Computed values

Within MEAM (force field), the (010) facet of Co₂FeMn (Imm2, #44) (8.0 Å thick) is found to have a surface formation energy of 2.05 J/m².
Neutral H at an interstitial site (Hᵢ) in Ge₇Si₅ (P1, #1) (24-atom supercell, Si-rich conditions) was studied in PBE+D2 (remark: doubtful: it includes the strain energy of another functional's geometry), where its energy of formation equals 1.23 eV.
The (100) surface of FeB-type TiSi (Pnma) (9.8 Å film) was studied in vdW-DF-C09, where its E_vac − EF equals 2.86 eV.
The neutral Cs self-interstitial (Csᵢ) in WMoInCsO₈ (P3m1, #156) (36-site supercell) was studied in GGA-PBEsol, where its calculated maximum gap around the Fermi energy equals 3.333 eV and its calculated gap between the highest occupied and lowest unoccupied levels equals 0.182 eV.